| crystal | space group | system | method | remark | ionization potential [eV] | lab value |
|---|---|---|---|---|---|---|
| SnGeSe2 | Pmc21 | sheet, 2 layers | LDA | doubtful | 4.99 | - |
| OsSbSe | #14 | (010) facet, film thickness 12.6 Å | PBEsol | - | 4.78 | - |
| monoclinic Li<sub>2</sub>SO<sub>4</sub> | - | (001) facet, film thickness 8.0 Å | HSE06@PBE | - | 8.34 | - |
| Cd<sub>2</sub>AsPSe<sub>6</sub> | #146 | two-dimensional (2D) nanosheet, layer count 2 | HSE06@PBE | doubtful | 6.39 | - |
| BaCO<sub>3</sub> | #62 | (001) facet, film thickness 8.9 Å | LDA | - | 4.37 | - |
| AlBN<sub>2</sub> | #160 | (11-20) facet, film thickness 14.2 Å | PBE | doubtful: the cells may differ in a second way, such as a distortion that only some of them made, so their differences needn't come from the stated change | 4.76 | - |
| Al<sub>2</sub>SeS | - | Cd<sub>Al</sub> center (next to 1 Al and 3 S) in a sheet, 4.17% Cd doping | LDA | doubtful | 5.83 | - |
| CuTlSe<sub>2</sub> | #122 | (110) facet, film thickness 4.1 Å | PBEsol | - | 4.88 | - |
| Pb3Se2Te | C2/c | (010) surface, 19.8 Å film | HSE06 | - | 4.96 | - |
| corundum-type In2O3 | R-3c | (0001) surface, 7.3 Å film | PBEsol | - | 6.78 | In2O3 (Ia-3): ionisation energy 8.15 eV |
| MgCdSe2 | R3m | (11-20) surface, 4.3 Å film | PBEsol | - | 6.09 | - |
| chalcopyrite CuGaSe<sub>2</sub> | #122 | (110) facet, film thickness 6.0 Å | LDA | - | 5.59 | - |
| Al<sub>2</sub>CO | #160 | (11-20) facet, film thickness 6.5 Å | PBEsol | - | 5.01 | - |
| KO3Cl phase II | R3m | (11-20) surface, 8.6 Å film | HSE06@PBE | - | 7.52 | - |
| Cu<sub>2</sub>GeSe<sub>3</sub> | #9 | (010) facet, film thickness 17.6 Å | PBEsol | - | 4.85 | - |
| WSSe | P-3m1 | sheet, 4 layers | PBE+D3(BJ) | - | 5.15 | - |
| PbHCl | #194 | (11-20) facet, film thickness 7.8 Å | PBEsol | - | 4.40 | - |
| In3PSb2 | Imm2 | (010) surface, 20.1 Å film | r2SCAN | - | 4.76 | - |
| GeSb<sub>2</sub>Te<sub>4</sub> | #160 | two-dimensional (2D) nanosheet, 1 monolayer | r2SCAN | doubtful | 5.21 | - |
| Bi<sub>3</sub>SbS<sub>2</sub>TeSe<sub>3</sub> | #8 | two-dimensional (2D) nanosheet, layer count 2 | LDA | doubtful | 6.10 | - |
| cubic K<sub>2</sub>SiF<sub>6</sub> | - | (110) facet, film thickness 11.4 Å | r2SCAN | - | 8.75 | - |
| TiSi<sub>3</sub>C<sub>4</sub> | #156 | (11-20) facet, film thickness 7.8 Å | PBEsol | - | 4.89 | - |
| tetragonal BaO<sub>2</sub> | - | (001) facet, film thickness 16.9 Å | optB86b-vdW | - | 4.58 | - |
| BiSbSe2Te | R3m | sheet, 2 layers | HSE03 | doubtful: the run may have ended in a false, metastable or unconverged electronic or spin state | 5.60 | - |